At the r²SCAN-D4/SMD//B3LYP-D4 with 12 explicit outer waters level, the aqueous equilibrium [NbF4(OH)(H2O)] ⇌ [NbOF4(H2O)]⁻ + H⁺ (remark: the same calculation in ωB97M-V/SMD missed its lab check; the method's mean absolute error on like measurements is 2.6 log units; a species often fell apart among outer waters) shows a negative base-10 logarithm of the acid dissociation constant at 25 °C of -3.1.